crystal; case; functional; Wiberg bond order from Ti to the ligand's O on N; Wiberg bond order from Ti to the ligand's carbonyl O; lowest Ti–OH WBI; largest Wiberg index between titanium and any coordinated OH⁻; Ti–OH2 Wiberg bond index
[Ti(C2H4NO2)(OH)3(H2O)] in water; "distorted octahedral, singlet, ligand bound by 1 O on N and 1 carbonyl O, protonated at amide N; ligand, in any protonation state: acetohydroxamate"; ωB97M-V/SMD//B3LYP-D4 with no outer waters; 0.58; 0.37; 0.91; 0.94; 0.20